Task: estimate the r²SCAN with semicore states result for a Ga atom (bonded to 5 O at 1.87 to 2.06 Å) in amorphous In-Ga-Zn oxide (In:Ga:Zn = 1:4:1) (defect-free, quenched sample 2) (remark: such values missed their lab check; a learned potential made the glass).
Answer: C_Q (e²qQ/h) of ⁷¹Ga 12.0 MHz

Q: What does r²SCAN give for a Ga atom (bonded to 4 O; 3.61 Å from the defect) at interstitial H (charge -1; as H on metal; nearest metals In at 1.7 Å, Ga at 1.9 Å, Ga at 2.9 Å, In at 3.4 Å and In at 3.5 Å) in a-InGaZnO4 (remark: such values missed their lab check; a learned potential made the glass; usually not the lowest form at this charge; the sign means little, as η is near 1)?
A: The C_Q (e²qQ/h) of ⁷¹Ga is -16.1 MHz and the quadrupolar asymmetry parameter ηQ is 0.99.

Q: What does r²SCAN with semicore states give for a Ga atom (bonded to 5 O at 1.89 to 1.99 Å) in amorphous In-Ga-Zn oxide (In:Ga:Zn = 5:1:6) (defect-free, quenched sample 3) (remark: such values missed their lab check; a learned potential made the glass; the sign means little, as η is near 1)?
A: The C_Q (e²qQ/h) of ⁷¹Ga is -13.7 MHz.

Q: What does r²SCAN give for a Ga atom (bonded to 4 O; 2.68 Å from the defect) at interstitial H (charge +1; as a hydroxyl; nearest metals Ga at 2.4 Å, Ga at 2.4 Å, Ga at 2.7 Å, Ga at 2.7 Å and Ga at 2.7 Å) in amorphous Ga2O3 (remark: such values missed their lab check; a learned potential made the glass)?
A: The C_Q (e²qQ/h) of ⁷¹Ga is -11.8 MHz and the quadrupolar asymmetry parameter ηQ is 0.62.

Task: estimate the r²SCAN result for a Ga atom (bonded to 4 O; 3.96 Å from the defect) at an O vacancy holding one H (charge -1; as H on metal; the missing O was bonded to 2 In, 1 Ga and 1 Zn; nearest metals Ga at 1.8 Å, In at 1.9 Å, Zn at 2.6 Å, In at 3.0 Å and Ga at 3.6 Å) in amorphous InGaZnO_x (In/Ga/Zn molar ratio 1/3/2) (remark: such values missed their lab check; a learned potential made the glass; it may ionize in a larger cell; metals trap two of the electrons, and in HSE06 such forms are almost never as stable as charge +1).
Answer: C_Q (e²qQ/h) of ⁷¹Ga -20.5 MHz and quadrupolar asymmetry parameter ηQ 0.84

Q: What does r²SCAN give for a Ga atom (bonded to 4 O; 3.23 Å from the defect) at interstitial H (charge +1; as a hydroxyl; nearest metals Zn at 2.5 Å, Zn at 2.5 Å, Zn at 2.6 Å, Zn at 2.7 Å and Ga at 3.2 Å) in amorphous InGaZnO_x (In/Ga/Zn molar ratio 1/1/4) (remark: such values missed their lab check; a learned potential made the glass)?
A: The C_Q (e²qQ/h) of ⁷¹Ga is 5.7 MHz and the quadrupolar asymmetry parameter ηQ is 0.37.

Task: estimate the HSE06 on r²SCAN geometries result for a Ga atom (bonded to 5 O; 3.60 Å from the defect) at interstitial H (charge -1; as H on metal; nearest metals In at 1.8 Å, In at 2.1 Å, Zn at 2.2 Å, Zn at 2.8 Å and Ga at 3.0 Å) in amorphous InGaZnO_x (In/Ga/Zn molar ratio 4/1/1) (remark: such values missed their lab check; a learned potential made the glass; the structure isn't a minimum in HSE06; usually not the lowest form at this charge).
Answer: C_Q (e²qQ/h) of ⁷¹Ga -11.7 MHz

Task: estimate the LAK on r²SCAN geometries result for a Ga atom (bonded to 4 O at 1.82 to 1.86 Å) in amorphous In-Ga-Zn oxide (In:Ga:Zn = 1:1:2) (defect-free, quenched sample 1) (remark: such values missed their lab check; a learned potential made the glass).
Answer: C_Q (e²qQ/h) of ⁷¹Ga 11.3 MHz

Task: estimate the LAK on r²SCAN geometries result for a Ga atom (bonded to 4 O at 1.81 to 1.94 Å) in amorphous InGaZnO_x (In/Ga/Zn molar ratio 3/2/1) (sample 2, generated by quenching, no defect introduced) (remark: such values missed their lab check; a learned potential made the glass).
Answer: C_Q (e²qQ/h) of ⁷¹Ga 26.8 MHz

Q: What does HSE06 on r²SCAN geometries give for a Ga atom (bonded to 4 O at 1.82 to 1.87 Å) in amorphous InGaZnO_x (In/Ga/Zn molar ratio 1/2/1) (sample 2, generated by quenching, no defect introduced) (remark: such values missed their lab check; a learned potential made the glass)?
A: The C_Q (e²qQ/h) of ⁷¹Ga is -13.6 MHz.

Q: What does LAK on r²SCAN geometries give for a Ga atom (bonded to 5 O; 3.90 Å from the defect) at an O vacancy (charge 0; the missing O was bonded to 4 In; nearest metals In at 1.7 Å, In at 1.9 Å, In at 2.4 Å, In at 2.7 Å and In at 3.6 Å) in amorphous In-Ga-Zn oxide (In:Ga:Zn = 2:1:1) (remark: such values missed their lab check; a learned potential made the glass)?
A: The C_Q (e²qQ/h) of ⁷¹Ga is 9.3 MHz.

Task: estimate the r²SCAN result for a Ga atom (bonded to 4 O; 3.63 Å from the defect) at interstitial H (charge -1; as H on metal; nearest metals Zn at 1.6 Å, Zn at 1.9 Å, Ga at 2.2 Å, Ga at 3.0 Å and Ga at 3.1 Å) in amorphous Ga-Zn oxide (Ga:Zn = 1:1) (remark: such values missed their lab check; a learned potential made the glass; usually not the lowest form at this charge).
Answer: C_Q (e²qQ/h) of ⁷¹Ga -8.4 MHz and quadrupolar asymmetry parameter ηQ 0.57

Q: What does r²SCAN give for a Ga atom (bonded to 5 O; 2.65 Å from the defect) at interstitial H (charge -1; as a hydroxyl; nearest metals Ga at 2.5 Å, Ga at 2.6 Å, Ga at 2.6 Å, Ga at 2.7 Å and Ga at 2.8 Å) in amorphous gallium zinc oxide with an atomic Ga:Zn ratio of 5:1 (remark: such values missed their lab check; a learned potential made the glass; metals trap two of the electrons, and in HSE06 such forms are almost never as stable as charge +1)?
A: The C_Q (e²qQ/h) of ⁷¹Ga is 18.9 MHz and the quadrupolar asymmetry parameter ηQ is 0.25.

Q: What does HSE06 on r²SCAN geometries give for a Ga atom (bonded to 5 O at 1.84 to 2.34 Å) in amorphous InGaZnO_x (In/Ga/Zn molar ratio 1/3/6) (sample 1, generated by quenching, no defect introduced) (remark: such values missed their lab check; a learned potential made the glass; the sign means little, as η is near 1)?
A: The C_Q (e²qQ/h) of ⁷¹Ga is -21.5 MHz.

Task: estimate the r²SCAN result for a Ga atom (neighbours O at 1.79, 1.88 and 2.00 Å; H at 1.53 Å; nearest metal Ga at 3.01 Å; 1.53 Å from the defect) at an O vacancy holding one H (charge +1; as H on metal; the missing O was bonded to 3 Ga; nearest metals Ga at 2.0 Å, Ga at 2.2 Å, Ga at 2.7 Å, Ga at 3.0 Å and Ga at 3.3 Å) in amorphous indium gallium oxide with an atomic In:Ga ratio of 1:5 (remark: such values missed their lab check; a learned potential made the glass; includes a lasting rearrangement of the glass).
Answer: C_Q (e²qQ/h) of ⁷¹Ga -36.4 MHz and quadrupolar asymmetry parameter ηQ 0.75

Task: estimate the r²SCAN with semicore states result for a Ga atom (bonded to 4 O at 1.83 to 1.89 Å) in amorphous gallium zinc oxide with an atomic Ga:Zn ratio of 1:2 (sample 1, generated by quenching, no defect introduced) (remark: such values missed their lab check; a learned potential made the glass).
Answer: C_Q (e²qQ/h) of ⁷¹Ga 18.0 MHz

Task: estimate the r²SCAN with semicore states result for a Ga atom (bonded to 4 O at 1.83 to 1.88 Å) (the higher in coupling of 2 such) in amorphous InGaZnO_x (In/Ga/Zn molar ratio 2/2/1) (sample 1, generated by quenching, no defect introduced) (remark: such values missed their lab check; a learned potential made the glass).
Answer: C_Q (e²qQ/h) of ⁷¹Ga -13.1 MHz

Q: What does HSE06 on r²SCAN geometries give for a Ga atom (bonded to 4 O; 3.46 Å from the defect) at an O vacancy (charge +2; the missing O was bonded to 2 In and 1 Ga; nearest metals In at 2.2 Å, In at 2.2 Å, Ga at 2.3 Å, Ga at 3.5 Å and Ga at 3.5 Å) in amorphous indium gallium oxide with an atomic In:Ga ratio of 1:1 (remark: such values missed their lab check; a learned potential made the glass)?
A: The C_Q (e²qQ/h) of ⁷¹Ga is 18.1 MHz.

Task: estimate the LAK on r²SCAN geometries result for a Ga atom (bonded to 4 O; 3.36 Å from the defect) at an O vacancy (charge +2; the missing O was bonded to 3 In and 1 Ga; nearest metals Ga at 2.1 Å, In at 2.4 Å, In at 2.6 Å, Ga at 3.2 Å and In at 3.3 Å) in amorphous indium gallium oxide with an atomic In:Ga ratio of 2:1 (remark: such values missed their lab check; a learned potential made the glass).
Answer: C_Q (e²qQ/h) of ⁷¹Ga 24.8 MHz

Task: estimate the HSE06 on r²SCAN geometries result for a Ga atom (bonded to 5 O; to 4 O without the defect; 2.99 Å from the defect) at an O vacancy (charge +2; the missing O was bonded to 2 In and 1 Ga; nearest metals In at 2.2 Å, In at 2.5 Å, Ga at 3.0 Å, Ga at 3.1 Å and In at 3.3 Å) in amorphous In-Ga-Zn oxide (In:Ga:Zn = 3:1:2) (remark: such values missed their lab check; a learned potential made the glass; includes a lasting rearrangement of the glass).
Answer: C_Q (e²qQ/h) of ⁷¹Ga 14.1 MHz

Q: What does r²SCAN with semicore states give for a Ga atom (bonded to 4 O at 1.81 to 1.92 Å) in amorphous InGaZnO_x (In/Ga/Zn molar ratio 4/2/3) (sample 3, generated by quenching, no defect introduced) (remark: such values missed their lab check; a learned potential made the glass)?
A: The C_Q (e²qQ/h) of ⁷¹Ga is 18.0 MHz.